Simulation summary

| Formula | Theory | Remark | Result |
|---|---|---|---|
| KTaO₃/SrSnₓTi₁₋ₓO₃ (x = 0.75) heterojunction, strained to KTaO₃ (001) | a dielectric-dependent hybrid with spin–orbit coupling | this method failed a lab check: barrier for electrons | electron barrier from the first layer into the second 1.306 eV |
| Ta₃B₂(100) deposited on ZnTe(110) | r²SCAN+rVV10 with HSE06 band edges | this method failed a lab check: a barrier's change between two metals on one substrate | electron barrier 0.71 eV; hole barrier 1.32 eV |
| Fm-3m Au(110) on Pnma LaScO3(001) | r²SCAN+rVV10 | this method failed a lab check: work of separation | work of separation 1.11 J/m² |
| Si₂N₂O(010) with a CuAu(101) overlayer | r²SCAN+rVV10 with HSE06 band edges | - | electron barrier 4.17 eV |